Simulation summary

- Cd2Se3Zn (I212121, #24): PBEsol atomic volume 23 Å^3/atom